tetragonal CaBe2Ge2 (100) in #129 (5.9 Å film) was studied in rSCAN (remark: doubtful: it includes the strain energy of another functional's geometry), where its E_surf equals 0.97 J m-2.

cubic B4Sb3P in #215 was studied in LDA, where its mixing enthalpy with respect to F-43m BSb and F-43m BP equals 85.47 meV per atom.